Computed values

zincblende Ge0.5Si0.5 [F-43m], P in an interstitial position
functional: DD-RSH-CAM
shortest P–Si bond length, q = 0: 2.19 Å
shortest P–Si bond length, q = -1: 2.12 Å

beta-trisilicon tetranitride, P replacing N, on the 6h site with 3 Si neighbours at a mean 1.74 Å
functional: r2SCAN meta-GGA
remark: this charge state isn't settled
shortest P–Si bond length, q = -4: 2.13 Å
P displacement from the ideal lattice site, charge state -4: 1.97 Å